The reaction O-H* + Al(iBu)3 → O-Al(iBu)2* + isobutane (Al(iBu)3 = triisobutylaluminium) on methyl-terminated amorphous SiO2 with residual OH (2.8 Si-CH3 and 1.4 OH per nm²), a model of SiOCH (supercell area 1.45 nm², p_gas = 10 Pa) was studied in transition-state theory on r2SCAN+rVV10 (remark: this method missed its lab check on sticking probabilities; crowded by its periodic images; one patch of a glass that a learned potential made; the slab may have a lower form), where its lg(r_net / s⁻¹) per site, competing pathways excluded, T = 150 °C equals 4.3, its lg(r_net / s⁻¹) per site, competing pathways excluded, T = 250 °C equals 4.2, its lg(r_net / s⁻¹) per site, competing pathways excluded, T = 350 °C equals 4.1 and its lg(r_net / s⁻¹) per site, competing pathways excluded, T = 450 °C equals 3.8.